Computed values

Compound & Space group & System & Functional & Remark & Substitution energy [eV] \\
\hline
B20 CoSi & - & Ga$_{Si}$, 1-in-16 replacement & DFT (PBE) & - & 0.83 \\
BiSb$_{3}$SeTe$_{5}$ & R3m, #160 & N$_{Se}$, 1-in-4 replacement & r2SCAN+D4 & doubtful: it includes the strain energy of another functional's geometry & 2.61 \\
CdHg3Te4 & P-43m & Ga substituting for Cd, 1 in 4 & DFT (PBE) & doubtful & 0.40 \\
BiSbTe$_{3}$ & - & Cl$_{Te}$ (next to 2 Bi and 1 Sb) in a sheet, 1-in-12 replacement & DFT (PBEsol) & - & -0.39 \\